r2SCAN+rVV10 run on pyrite-type Bi2Pt finished: total magnetic moment per atom = 0.00 μ_B/atom
r2SCAN+rVV10 run on YO3H3 [Pmn21] finished: formation energy from the elements = -2.11 eV atom⁻¹; vs expt.: YO3H3 (P63/m): formation enthalpy = -2.125 eV/atom (298 K)
r2SCAN run on ReAlO4 [C2/m] finished: ρ_calc = 7.90 g/cm^3, ΔE vs. competing phases = 2 meV per atom, atomisation energy per atom = 6.13 eV atom⁻¹, density of states at the Fermi level = 0.17 per eV per atom
r2SCAN+U run on La2CoCrO6 [R-3] finished: maximum magnetic moment on an individual atom = 2.38 Bohr magnetons, μ0M = 0.31 T
r2SCAN+rVV10 run on TaCsCl6 [P4/nmm] finished: total magnetic moment per atom = 0.00 μ_B/atom
r2SCAN run on Pt2YSi2 [P4/nmm] finished: ρ_calc = 10.36 g/cm^3, ΔE vs. competing phases = -70 meV per atom, atomisation energy per atom = 6.13 eV atom⁻¹, density of states at the Fermi level = 0.44 per eV per atom
r2SCAN run on CaFe2SnO6 [C2/c] finished: ΔE vs. competing phases = 19 meV per atom
r2SCAN run on Al4Mo2La [I4/mmm] finished: modulus of rigidity = 75.8 GPa, elastic modulus = 190 GPa
PBE+U run on CoBaF4 [I41/a] finished: formation energy from the elements = -3.26 eV atom⁻¹
r2SCAN run on WNbKO6 [Pmn21] finished: formation energy from the elements = -2.56 eV atom⁻¹
r2SCAN+U run on Fe3CoO6 [P-1] finished: average volume per atom = 10.9 A^3/atom
HSE06 run on Ba2NF [R-3m] finished: formation energy from the elements = -1.78 eV atom⁻¹
r2SCAN linear response, mean field run on MnLiCsO3 [Pmma], transition: Néel finished: mean-field T_N from linear-response exchange constants = 471 K
r2SCAN run on Fe2MnBa3O9 [P-6m2] finished: computed smallest direct band-gap energy Eg,dir = 1.28 eV
PBE run on AlAsO4 [F-43m] finished: total magnetic moment per atom = 0.00 μ_B/atom
LDA run on Be4MgS5 [I-4], compare: mixture finished: LDA equilibrium volume = 15.18 A^3/atom, formation energy in the local density approximation = -1.168 eV atom⁻¹
r2SCAN run on YCd3 [Fm-3m], (110) surface finished: work function φ = 4.02 eV
r2SCANh run on TiCs2O2S [Cmcm] finished: computed bandgap energy = 3.67 eV
HSE06 run on Ag3O [P-31m] finished: computed bandgap energy = 0.00 eV
r2SCAN+U run on CoF3 [P42/mnm] finished: ρ_calc = 4.02 g/cm^3, ΔE vs. competing phases = 30 meV per atom; vs expt.: CoF3 (hexagonal, R-3c): density = 3.88 g/cm³
r2SCAN+D4 run on WO3 [P21/m] finished: total magnetic moment per atom = 0.00 μ_B/atom
r2SCAN+D3 run on SbO2 [P2/c] finished: formation energy from the elements = -1.41 eV atom⁻¹; vs expt.: Sb2O4 (cervantite, Pna21): formation enthalpy = -907.5 kJ/mol (298.15 K)
r2SCAN+rVV10 run on Sc3Te4 [R3m] finished: average volume per atom = 28.7 A^3/atom
r2SCAN+rVV10 run on Pb3I2O6F4 [C2/m] finished: total magnetic moment per atom = 0.00 μ_B/atom